When SnSiGeC (R3m, no. 160) is calculated with PBEsol (remark: doubtful: it includes the strain energy of another functional's geometry), the SnSiGe$_2$–SnSiC$_2$ mixing energy (R3m endmembers as reference) is 136.0 meV/atom.